DFT results

I3ClF12 [#8] was studied in DFT-LDA (remark: doubtful: it includes the strain energy of another functional's geometry), where its energy of mixing from IF3 and ClF3 in the Cmc21 structure equals 12.88 meV/atom.